DFT results

Task: estimate the r²SCAN+rVV10 result for Ru₂CoNi₃Al₆(010) surface [#65] (thickness t = 12.5 Å).
Answer: surface energy σ 2.27 J/m^2

Task: estimate the PBE result for the (010) surface of Mg2SnO4 [Pbam] (14.7 Å film) (remark: doubtful: it includes the strain energy of another functional's geometry).
Answer: surface energy σ 0.99 J/m^2

Task: estimate the MACE-MPA-0 (machine-learned potential) result for CdAl₂(100) surface [#71] (thickness t = 13.0 Å).
Answer: surface energy σ 0.58 J/m^2

Q: What does PBE+D3(BJ) give for zinc blende gallium antimonide(110) surface (thickness t = 6.6 Å) (remark: doubtful: it includes the strain energy of another functional's geometry)?
A: The surface energy σ is 0.68 J/m^2.

Task: estimate the SCAN result for Cd₃Zn₂Se₄Te(010) surface [#8] (thickness t = 4.3 Å) (remark: doubtful: it includes the strain energy of another functional's geometry).
Answer: surface energy σ 0.29 J/m^2

Task: estimate the LDA result for Al₂PAs(112̄0) surface [#156] (thickness t = 9.9 Å) (remark: doubtful: it includes the strain energy of another functional's geometry).
Answer: surface energy σ 0.89 J/m^2

Q: What does PBEsol give for monoclinic KO₃Cl(010) surface (thickness t = 11.2 Å)?
A: The surface energy σ is 0.18 J/m^2.

Q: What does PBE give for Ag₂LiCl₂Br(112̄0) surface [#156] (thickness t = 5.8 Å) (remark: doubtful: it includes the strain energy of another functional's geometry)?
A: The surface energy σ is 0.10 J/m^2.